Simulation summary

With r²SCAN, we obtain for P substituting for O (site 2 of 4) in Bi2Al4O9 (space group Pbam) (1 in 18) a lattice parameter a of 7.652 Å, a lattice parameter b of 8.511 Å, a c-axis lattice parameter of 5.745 Å, a ⟨d⟩ from the doped site to its 2 NNs of 2.433 Å and a relative change in volume per atom of 4.449 %.
With GGA-PBEsol, we obtain for Cd3Tl2Sb3 (space group #2) a lattice parameter a of 4.904 Å, a lattice parameter b of 8.883 Å and a c-axis lattice parameter of 11.81 Å.
Calculations on VPt3Se5Te3 (space group #156) with r2SCAN+D3(BJ) yield a lattice parameter a of 3.814 Å and a c-axis lattice parameter of 21.21 Å.
Calculations on Bi substituting for Sb in PtSbSe (space group P213) (1 in 16) with r²SCAN yield a lattice parameter a of 6.398 Å, a ⟨d⟩ from the doped site to its 4 NNs of 2.755 Å and a relative change in volume per atom of 0.327 %.
Calculations on Zr substituting for Sr in SrPd2Ga3 (space group P6/mmm) (25% Zr) with r²SCAN yield a lattice parameter a of 5.424 Å, a c-axis lattice parameter of 4.233 Å, a ⟨d⟩ from the doped site to its 18 NNs of 3.275 Å and a relative change in volume per atom of -3.528 %.
With r²SCAN, we obtain for a W atom occupying a Mo lattice site (WMo) (site 2 of 2) in K2Mo3As3 (space group #187) (1 of 12 replaced) a lattice parameter a of 10.18 Å, a c-axis lattice parameter of 4.436 Å, a ⟨d⟩ from the doped site to its 10 NNs of 2.695 Å and a relative change in volume per atom of 0.024 %.
Calculations on V3CoGaSe8 (space group R3m) with GGA-PBEsol yield a lattice parameter a of 7.019 Å and a c-axis lattice parameter of 17.23 Å.
Calculations on a 2D slab of Sb4SSeTe4 with GGA-PBEsol yield a lattice parameter a of 4.137 Å, a lattice parameter b of 7.161 Å and a thickness d from the bottommost to the topmost atom of 7.253 Å.
With r²SCAN, we obtain for CaLaPd4Ga2 (space group #187) a lattice parameter a of 4.389 Å, a c-axis lattice parameter of 9.573 Å, a ρ_calc of 7.737 g cm⁻³, a nearest-neighbor distance averaged over all atoms of 2.713 Å and a shortest interatomic distance of 2.603 Å.
Calculations on Zn substituting for Al in CaAlB3O7 (space group Cmme) (1 in 4) with HSE yield a lattice parameter a of 7.961 Å, a lattice parameter b of 11.70 Å, a c-axis lattice parameter of 4.410 Å, a ⟨d⟩ from the doped site to its 6 NNs of 2.011 Å and a relative change in volume per atom of 1.158 %.
Calculations on Eu2PI (space group #166) with GGA-PBEsol yield a lattice parameter a of 4.269 Å and a c-axis lattice parameter of 22.25 Å. As measured, it has a = 4.445, c = 23.126 Å (anti-NaFeO2 type).
With r²SCAN, we obtain for La2Al2Se (space group R-3m) a lattice parameter a of 4.388 Å, a c-axis lattice parameter of 24.27 Å, a ρ_calc of 5.055 g cm⁻³, a nearest-neighbor distance averaged over all atoms of 2.886 Å and a shortest interatomic distance of 2.550 Å.